We ran r2SCAN+rVV10 with HSE06 band edges on an Au interstitial ($\mathrm{Au_{i}}$) in wurtzite cadmium(II) sulfide (growth conditions chosen to minimise the dopant's formation energy, Au chemical potential 0 eV referenced to the element) (remark: a lower state may be missing; the defect may not keep this charge in a larger cell; not checked against measurements) and found that its E$_{form}$ at the VBM (q = +2) is 0.81 eV.